Simulation summary

We ran SevenNet-0 (machine-learned potential) on a neutral Zr vacancy (next to 3 Se and 3 Te) in HfZr2Se3Te3 [P3m1] (36-atom cell, from the pure elements) (remark: doubtful: it includes the strain energy of another functional's geometry) and found that its ΔEf is 3.4 eV.